First-principles data

formula; symmetry; system; theory; remark; result; measured
hafnium titanate; I-4m2; under biaxial strain of +2% in the (001) plane; PBEsol; -; "strain energy 8.728 meV/atom; mean in-plane stress (negative in compression) 5.758 GPa"; -
AlNbAs2Br2; -; 2D sheet, -0.8% in-plane biaxial strain; LDA; doubtful; EA 5.08 eV; -
intermetallic MgLa6In; P4/mmm; -; optB88-vdW; -; density of electronic states g(E) within roughly 0.2 eV on either side of the Fermi level 1.314 states/eV per atom; -
Sc2SrSnO6; R3; -; r2SCAN; -; computed VBM–CBM gap 3.64 eV; -
grattarolaite (Fe3PO7); R3m; +2.4% biaxial strain in the (0001) plane; mBJ; not the ground state; net magnetic moment μ 1.36 μB per atom; -
diniobium pentoxide; Cmmm; +0.8% [100] uniaxial strain; PBEsol; -; "a-axis lattice constant 3.861 Å; lattice constant b 12.98 Å; length of lattice vector c 3.854 Å; density 4.572 g/cc; mean nearest-neighbour distance 1.934 Å; min. O–1NN distance 1.899 Å"; unstrained Nb2O5 (phase not stated): density 4.47 g/cm³ (given as specific gravity)
In3V3N8; P-6; -2.4% biaxial strain in the (0001) plane; PBE; -; computed minimum direct energy gap 0.763 eV; -
Tl3AsO3; R3m; -; r2SCAN; -; "density 8.303 g/cc; mean nearest-neighbour distance 2.131 Å; a-axis lattice constant 8.806 Å; length of lattice vector c 6.576 Å; first-shell ⟨d⟩ at the O site 1.789 Å"; -
rhombohedral BiAlO3; R3c; -; r2SCAN; -; computed VBM–CBM gap 3.45 eV; -
Sb2SiO5; Cmc21; -; SevenNet-l3i5 (machine-learned potential); -; formation energy per atom -1.82 eV/atom; -
HfSiN2O; P21; -; r2SCAN; -; "orientationally averaged effective hole mass (harmonic average) 3.062 m0; isotropic shear modulus μ (Hill approximation) 44.78 GPa; Hill-averaged Young's modulus 114.6 GPa; Voigt-Reuss-Hill Poisson ratio ν_VRH 0.279; vL (polycrystal) 5.216 km/s"; -
Ge13Si3; Cm; -1.5% uniaxial strain along [010], other dimensions held; GFN1-xTB (tight binding); doubtful: the gap is so narrow that the bands may be crossed or inverted; computed minimum direct energy gap 0.218 eV; -
YInN2; P4/mmm; -; PBEsol; without LO-TO splitting; highest phonon wavenumber at q = 0 (without LO–TO splitting) 461 1/cm; -
iron monosilicide; P63/mmc; starting prototype: NiAs; PBE; -; volume per atom 11.6 Å³ per atom; -
2H-SnS2; P-3m1; +3% biaxial strain in the (0001) plane; r2SCAN+D3(BJ); -; computed minimum direct energy gap 1.569 eV; unstrained SnS2 (CdI2 type, P-3m1): smallest direct gap 2.88 eV (single crystal, forbidden direct transitions, optical absorption)
In2NAs; P-4m2; -; PBEsol; -; bulk elastic modulus 83 GPa; -
iron bismuth chloride FeBiCl; Pmn21; -; LDA; -; "density of electronic states g(E) within roughly 0.2 eV on either side of the Fermi level 0.961 states/eV per atom; DOS spin polarization near EF -50.51 %; maximum spin magnetic moment on a single atom 2.492 μB"; -
AgIn; P-3m1; -; r2SCAN; -; volume per atom 21.2 Å³ per atom; -
Ba2ScTaO6; P4/mmm; -; SevenNet-l3i5 (machine-learned potential); -; "isotropic shear modulus μ (Hill approximation) 87.91 GPa; Hill-averaged Young's modulus 218.3 GPa; elastic tensor component C11 288.9 GPa; elastic tensor component C12 86.75 GPa; elastic tensor component C13 76.68 GPa; elastic tensor component C33 219.9 GPa"; -
AgMg2GaSe4; Pmn21; +1.2% biaxial strain in the (010) plane; r2SCAN; -; "orientationally averaged effective hole mass (harmonic average) 0.596 m0; strain energy 1.764 meV/atom; mean in-plane stress (negative in compression) 0.947 GPa"; -
Ge2ZrSiO6; P4/mmm; -; SevenNet-l3i5 (machine-learned potential); -; lowest optical phonon frequency at Γ (imaginary shown as negative) -417.0 1/cm; -
molybdenum indium selenide Mo4InSe8; F-43m; +3% [110] uniaxial strain; HSEsol; doubtful: the cells may differ in a second way, such as a distortion that only some of them made, so their differences needn't come from the stated change; net magnetic moment μ 0.08 μB per atom; -
carborundum; P-6m2; -; rev-vdW-DF2; -; "a-axis lattice constant 3.097 Å; length of lattice vector c 6.644 Å; density 2.413 g/cc; mean nearest-neighbour distance 1.788 Å; minimum distance from Si to any other atom 1.788 Å"; SiC (phase not stated): density 3.21 g/cm³ (platelets)
intermetallic HfAuGa; P-6m2; -; PBE; -; volume per atom 18.3 Å³ per atom; -
titanium nickel silicide TiNiSi2; P4/mmm; -; PBEsol; without LO-TO splitting; highest phonon wavenumber at q = 0 (without LO–TO splitting) 410 1/cm; -
InBNAs; R3m; on the lattice of GaBNAs; PBEsol; -; lowest optical phonon frequency at Γ (imaginary shown as negative) 88.92 1/cm; -
hafnium titanium vanadium oxide HfTi2VO8; P2; +1% [010] uniaxial strain; LDA; -; "longest V–neighbour distance in the first coordination sphere 1.922 Å; average strain perpendicular to the loading direction -0.437 %"; -
intermetallic MoNbCo6; P4/mmm; -; LDA; -; volume per atom 11.0 Å³ per atom; -
Lu2AgGa; P4/mmm; at 6 GPa; r2SCAN; -; density of electronic states g(E) within roughly 0.2 eV on either side of the Fermi level 0.451 states/eV per atom; -
Cu2FeSSe2; P3m1; -; PET-OMat-S (machine-learned potential); -; formation energy per atom -0.11 eV/atom; -
tin silicide SnSi3; R3m; -; PBEsol; without LO-TO splitting; highest phonon wavenumber at q = 0 (without LO–TO splitting) 470 1/cm; -
MoReS3Se; Pmm2; +1.6% [010] uniaxial strain; rev-vdW-DF2; -; computed VBM–CBM gap 0.00 eV; -